N diffusion into the Mo(111) surface, the most weakly bound atom of an adsorbed layer of 9.7 N atoms/nm² (5 per cell), with the others left on the surface, from its most stable site up to 2.15 Å deep to that 2.15 to 4.3 Å deep by RPBE + harmonic transition-state theory on rescaled rev-vdW-DF2 geometries and vibrations (remark: not checked against measurements; the layer reconstructs the surface, and other reconstructions may be lower; metastable, as a structure with one of the layer's atoms under the surface lies lower; a whole plane shifted sideways, so it may depend on the slab's size; a lower minimum on the outer side makes the barrier from there higher; the saddle leads to a state with another adatom moved) -> log10 k (k in s⁻¹) at 200 °C 2.0, log10 k (k in s⁻¹) at 300 °C 3.9, log10 k (k in s⁻¹) at 400 °C 5.3
a-Hf₂Si₂O₅N₂, reaction Si-O + HCl → Si-Cl + H-O of one molecule with one Si-O bond, at one 1.67 Å bond picked as typical, with the attacked Si bonded to 2 O and 2 N, and the leaving O to 2 Si at an angle of 129° to the bond by transition-state theory on r2SCAN+rVV10 (remark: not checked against measurements; a learned potential made the glass; other bonds change too; may be several orders of magnitude too high; the search is unsure in glasses with a metal; the highest of 2 saddles; rough, as the saddle's unstable mode wasn't resolved; no tunnelling or back reaction) -> log10(k/s⁻¹) at 25 °C, with the molecule already next to the bond 9.0, base-10 logarithm of the per-bond reaction rate in s⁻¹ under equilibrium with the gas phase (p = 1 bar, T = 25 °C) -24.7
F diffusion into the Cu(100) surface, the most weakly bound atom of an adsorbed layer of 5.1 F atoms/nm² (3 per cell), with the others left on the surface, from its most stable site on the surface to that 2.15 to 4.3 Å deep by BEEF-vdW + harmonic transition-state theory on rescaled rev-vdW-DF2 geometries and vibrations (remark: not checked against measurements; a lower route may have been missed; the saddle leads to a state with another adatom moved) -> log10 k (k in s⁻¹) at 200 °C -18.0, log10 k (k in s⁻¹) at 300 °C -12.7, log10 k (k in s⁻¹) at 400 °C -9.0
outward B migration at the mixed Si/Ti termination of C54-TiSi₂(131), axes a < b < c, 1.4 B atoms/nm², from its most stable site up to 2.15 Å deep to that on the surface by BEEF-vdW + harmonic transition-state theory on rescaled rev-vdW-DF2 geometries and vibrations (remark: not checked against measurements; the saddle leads to a state with a displaced host atom) -> log10 k (k in s⁻¹) at 200 °C 4.8, log10 k (k in s⁻¹) at 300 °C 6.2, log10 k (k in s⁻¹) at 400 °C 7.2